DFT results

## MgTcF6 (R-3, #148), at 10 GPa
DFT-r2SCAN results
remark: doubtful: the average over energy may be far from the value at the Fermi level itself, and can even change the other way
density of states within about 0.2 eV of the Fermi level: 1.890 states/eV per atom

## tin carbide (P6_3mc, #186), uniaxial [11-20] strain of +0.8%
DFT (LDA) results
hole mass (harmonic mean over directions): 0.241 m_e
energy relative to the unstrained cell: 0.733 meV/atom
uniaxial stress, positive in tension: 1.871 GPa